* Na₂PbCdCl₆ (R3, no. 146), magnesium atom occupying a sodium lattice site (site 1 of 2), sublattice concentration 1/8: DFT (PBEsol) (remark: doubtful) substitutional energy 1.07 eV